DFT results

ZnSn5O6 (Cm) by PBE+D3(BJ) -> avg. NN distance at the Zn site (4 neighbors) 2.019 angstrom
Zn4SSeTe2 (Cm) by DFT (PBEsol) -> avg. NN distance at the Zn site (4 neighbors) 2.512 angstrom